DFT results

When AlK<sub>2</sub>O<sub>2</sub>F (P-3m1, no. 164) is calculated with HSE06, the volume is 12.7 Å³/atom.
When BiInNi<sub>2</sub>Ti<sub>2</sub> (I-42d, no. 122) is calculated with vdW-DF3-opt2, the volume is 17.7 Å³/atom.